{"compound": "thermal atomic layer deposition of copper on the Cu(111) surface using [Cu(iPr-amd)]2 followed by SiH(CH3)3", "system": "doses: 10 Pa for 2 s then 100 Pa for 10 s, with 5 s purges, iPr-amd: N,N'-diisopropylacetamidinate", "method": "a mean-field microkinetic model on optB88-vdW//rev-vdW-DF2 (worse than guessing on published processes)", "remark": "this model missed its lab check; the precursor already loosens a ligand as it lands; the model has no sink for the precursor's carbon, so any that stays limits growth; unlimited, CVD-like growth from an endless supply of gas, with solid C favoured", "net Cu gain per ALD cycle at a substrate temperature of 400 °C [atoms/nm²]": 55000}